At the HSE06 hybrid DFT level, Ta2W2Ir (I4/mmm) shows a mean density of states in a window of roughly ±0.2 eV centred on EF of 0.583 states/eV per atom.

According to BEEF-vdW, BiTeSe3 (P21/m) has a mean density of states in a window of roughly ±0.2 eV centred on EF of 0.430 states/eV per atom.